Calculated properties

| Compound | Space group | System | Theory | Remark | Result |
|---|---|---|---|---|---|
| AlLaO6ScY | R3 | (10-10) biaxial strain, ε = +1.6% | PET-MAD-S 1.6 (machine-learned potential) | - | strain-induced change in total energy 5.418 meV/atom; average in-plane stress (tensile positive) 4.476 GPa |
| Ga2BAs3 | P3m1 | +3.6% biaxial strain in the (10-10) plane, other dimensions held | PBE | - | strain-induced change in total energy 28.02 meV/atom; average in-plane stress (tensile positive) 5.650 GPa |
| Al6TaTi | Cmmm | +3% biaxial (010) strain at constant perpendicular cell length | r2SCAN | doubtful | strain-induced change in total energy 27.34 meV/atom |
| Ca2Cl2CuO2 | I4/mmm | (001) biaxial strain, ε = -1% | PET-OMAD-S (machine-learned potential) | - | strain-induced change in total energy 1.975 meV/atom; average in-plane stress (tensile positive) -2.035 GPa |